Simulation summary

Compound	System	Theory	Remark	Result
amorphous SiO2 bearing 4.1 OH groups per square nanometer	Ti atom (in a molecule with no bond to the surface; bonded to 4 Br) of intact adsorbed TiBr4, coverage 0.69 × 10¹⁴ cm⁻²	r2SCAN ΔSCF on r2SCAN+rVV10 geometries	its lab check passed, but had no case like this; one small patch, and a learned potential made the glass; the surface is metastable, as it has a lower form; its calibration, in a metal, may not carry over; less sure for a transition metal in a compound	binding energy E_b of the titanium 2p3/2 level with respect to the vacuum level of the surface without adsorbates (calibrated to one measured line) 463.50 eV
amorphous HfO2 bearing 6.7 OH groups per square nanometer	Ti atom (bonded to 4 F, and to 2 O of the surface) of intact adsorbed TiF4, coverage 0.84 × 10¹⁴ cm⁻²	HSE06 ΔSCF on r2SCAN+rVV10 geometries	its lab check passed, but had no case like this; one small patch, and a learned potential made the glass; partly dissociated, with a bond stretched by over 18%; its calibration, in a metal, may not carry over; a bond of the surface opens; less sure, as electrons probably drifted into a level that the hole pulls down; less sure for a transition metal in a compound	binding energy E_b of the titanium 2p3/2 level with respect to the vacuum level of the surface without adsorbates (calibrated to one measured line) 464.23 eV
clean C54-TiSi2(001)	surface Ti atom (bonded to 8 Si, and to O of the adsorbate; 0.1 Å above the adsorbate-free surface's top heavy atom; one of 2 alike) beside intact adsorbed Ti(OiPr)4, coverage 0.64 × 10¹⁴ cm⁻²	RPBE ΔSCF on r2SCAN+rVV10 geometries	its lab check passed, but had no case like this; the thin slab distorts; the surface is metastable, as it has a lower form; its calibration, in a metal, may not carry over	binding energy of the Ti 2p3/2 photoemission line (zero at the Fermi level, calibrated using one measured line) 454.22 eV
bare Ti(0001)	surface Ti atom (bonded to H and 9 Ti; level with the adsorbate-free surface's top heavy atom; one of 2 alike) beside the adsorbed product of the step NH3 → NH2* + H* (NH3 dissociates at a bond to H), coverage 0.84 per nm²	r2SCAN ΔSCF on r2SCAN+rVV10 geometries	its lab check passed, but had no case like this; the product may have lower forms	binding energy of the Ti 2p3/2 photoemission line (zero at the Fermi level, calibrated using one measured line) 453.72 eV; titanium 2p3/2 core-electron binding energy shift (ΔCEBE) from the same level in the substrate -0.01 eV; Ti 2p3/2 CLS in the initial-state approximation, relative to the substrate peak 0.14 eV; final-state (screening) contribution to the Ti 2p3/2 binding energy shift from the substrate line -0.15 eV
chlorinated rutile TiO2(110), with 2.6 terminal Cl and 2.6 bridging Cl per nm²	surface Ti atom (bonded to 5 O, and to O of the adsorbate; 2.5 Å below the adsorbate-free surface's top heavy atom) beside intact adsorbed HCOOH, coverage 0.87 × 10¹⁴ cm⁻²	HSE06 ΔSCF on r2SCAN+rVV10 geometries	its lab check passed, but had no case like this; its calibration, in a metal, may not carry over; less sure, as electrons probably drifted into a level that the hole pulls down; less sure for a transition metal in a compound	binding energy E_b of the titanium 2p3/2 level with respect to the vacuum level of the surface without adsorbates (calibrated to one measured line) 464.91 eV
amorphous Al2O3 bearing 7.2 OH groups per square nanometer	Ti atom (bonded to 4 O, and to O of the surface) of intact adsorbed Ti(OiPr)4, coverage 0.45 × 10¹⁴ cm⁻²	PBEsol ΔSCF on r2SCAN+rVV10 geometries	its lab check passed, but had no case like this; one small patch, and a learned potential made the glass; the surface is metastable, as it has a lower form; its calibration, in a metal, may not carry over; a bond of the surface opens; less sure, as electrons probably drifted into a level that the hole pulls down; less sure for a transition metal in a compound	binding energy E_b of the titanium 2p3/2 level with respect to the vacuum level of the surface without adsorbates (calibrated to one measured line) 462.72 eV
amorphous InGaZnO4 with 6.9 OH per nm²	Ti atom (in C4H13N2OTi; bonded to O and 2 N, and to 2 O of the surface) of the adsorbed product of the step O-Ti(NMe2)3* + H2O → O-Ti(NMe2)2(OH)* + HNMe2 (earlier: Ti(NMe2)4 binds at O-H and loses NMe2 as HNMe2), coverage 0.86 per nm²	PBEsol ΔSCF on r2SCAN+rVV10 geometries	its lab check passed, but had no case like this; one small patch, and a learned potential made the glass; the surface is metastable, as it has a lower form; its calibration, in a metal, may not carry over; the product may have lower forms; less sure for a transition metal in a compound	binding energy E_b of the titanium 2p3/2 level with respect to the vacuum level of the surface without adsorbates (calibrated to one measured line) 461.14 eV
Ge(100)-(2×1), with one OH and one H on each dimer, and every OH on the same side of the row	Ti atom (in C9H21O3Ti; bonded to 3 O, and to O of the surface) of the adsorbed product of the step O-H* + Ti(OiPr)4 → O-Ti(OiPr)3* + iPrOH, coverage 0.78 per nm²	PBEsol ΔSCF on r2SCAN+rVV10 geometries	its lab check passed, but had no case like this; its calibration, in a metal, may not carry over; the product may have lower forms; less sure, as electrons probably drifted into a level that the hole pulls down; less sure for a transition metal in a compound	binding energy E_b of the titanium 2p3/2 level with respect to the vacuum level of the surface without adsorbates (calibrated to one measured line) 461.18 eV
clean (111) surface of platinum	Ti atom (in C6H18N3Ti; bonded to 3 N, and to 3 Pt of the surface) of the adsorbed product of the step Ti(NMe2)4 → Ti(NMe2)3* + NMe2*, coverage 0.94 × 10¹⁴ cm⁻²	PBEsol ΔSCF on r2SCAN+rVV10 geometries	its lab check passed, but had no case like this; the program warned about the relaxation's electronic state; its calibration, in a metal, may not carry over; the product may have lower forms; less sure for a transition metal in a compound	binding energy of the Ti 2p3/2 photoemission line (zero at the Fermi level, calibrated using one measured line) 454.86 eV